[DFT-r2SCAN] PtFeMn (Imm2, no. 44) (remark: not the ground state): DOS within ~0.2 eV of E_F = 0.549 states/eV per atom, average v_F = 4.801 10⁵ m/s, spin polarization P close to the Fermi level = -50.99 %, largest local magnetic moment (spin contribution) = 3.684 Bohr magnetons